With r²SCAN, we obtain for a neutral missing oxygen atom in BiCd<sub>2</sub>VO<sub>6</sub> (space group Cmc2<sub>1</sub>) (O-rich) a formation energy of 3.9 eV.

With r2SCANh, we obtain for a neutral missing oxygen atom in lanthanum stannate pyrochlore (O-rich) a formation energy of 4.9 eV.

With r2SCAN+rVV10, we obtain for a neutral missing sulfur atom in In<sub>2</sub>TeS<sub>2</sub> (space group I4<sub>1</sub>md) (S-rich) a formation energy of 2.0 eV.

With r²SCAN, we obtain for a neutral missing palladium atom in Pd<sub>2</sub>Cu<sub>3</sub> (space group P4/mmm) (Pd-rich) a formation energy of 1.3 eV.

Calculations on a neutral missing oxygen atom in KCuO (space group I4/mmm) (O-rich) with r²SCAN yield a formation energy of 4.3 eV.

Calculations on a neutral missing selenium atom in Mg<sub>2</sub>SiSe<sub>4</sub> (space group Pnma) (Se-rich) with r²SCAN yield a formation energy of 2.6 eV.

Calculations on a neutral O vacancy in Sr2FeTaO6 (space group P21/c) (O-rich) with r2SCAN+U yield a formation energy of 4.9 eV.

Calculations on a neutral Se vacancy in In5As3Se3 (space group Cm) (Se-rich) with r²SCAN yield a formation energy of 2.4 eV.